DFT results

- TiTaVO₆ [P4₂nm, No. 102]: derived from displacements and Berry phases for the dielectric response (r2SCAN) mean wavenumber of the polar vibrational modes 210 cm⁻¹